First-principles data

With DFT-r2SCAN, we obtain for a Sc-on-Y substitution (6-fold site) in I12 Ru1 Y7 (space group R-3) (1/14 substitution) an a of 15.60 Å, a unit-cell parameter c of 10.75 Å, a ⟨d⟩ from the doped site to its 6 NNs of 2.991 Å and a relative change in volume per atom of -1.394 %. With DFT-HSE06, we obtain for Cd substituting for Pd (site 2 of 3) in vysotskite (PdS) (space group P42/m) (1 in 16) an a of 6.537 Å, a unit-cell parameter c of 6.590 Å, a ⟨d⟩ from the doped site to its 4 NNs of 2.557 Å and a relative change in volume per atom of 2.227 %. With DFT-r2SCAN, we obtain for Fe1 N1 Pt1 Ti2 (space group Cmmm) an a of 5.840 Å, a b-axis lattice constant of 5.836 Å, a unit-cell parameter c of 3.764 Å, a density ρ of 9.338 g/cc, a mean nearest-neighbour distance of 2.137 Å and a Fe–neighbour distance averaged over the 2 closest atoms of 1.882 Å. Calculations on a Mn-on-Ni substitution (next to 4 Ir and 8 Ni) in Ir1 Ni2 Rh1 (space group P4mm) (1/16 substitution) with DFT-PBEsol yield an a of 2.651 Å, a unit-cell parameter c of 6.947 Å, a ⟨d⟩ from the doped site to its 12 NNs of 2.551 Å and a relative change in volume per atom of 0.350 %. Calculations on Pd1 Pt2 Si4 (space group R-3m) with DFT-r2SCAN yield an a of 3.854 Å, a unit-cell parameter c of 25.98 Å, a density ρ of 9.077 g/cc, a mean nearest-neighbour distance of 2.483 Å and a shortest interatomic distance of 2.402 Å. Calculations on a S-on-Se substitution (site 3 of 4) in Rb1 Sb2 Se4 (space group P-1) (1/24 substitution) with DFT-r2SCAN yield an a of 6.752 Å, a b-axis lattice constant of 7.006 Å, a unit-cell parameter c of 9.735 Å, a ⟨d⟩ from the doped site to its 2 NNs of 2.507 Å and a relative change in volume per atom of -0.554 %. Calculations on a S-on-Cl substitution in Br2 Cl4 Rb2 Ti1 (space group I4/mmm) (1/16 substitution) with DFT-HSE06 yield an a of 7.387 Å, a unit-cell parameter c of 10.29 Å, an average nearest-neighbor distance at the doped site of 2.287 Å and a relative change in volume per atom of 0.528 %. With DFT-r2SCAN, we obtain for an In-on-Sr substitution in double perovskite Sr$_2$AlTaO$_6$ (25% In substitution) an a of 7.780 Å, a ⟨d⟩ from the doped site to its 12 NNs of 2.775 Å and a relative change in volume per atom of -0.277 %.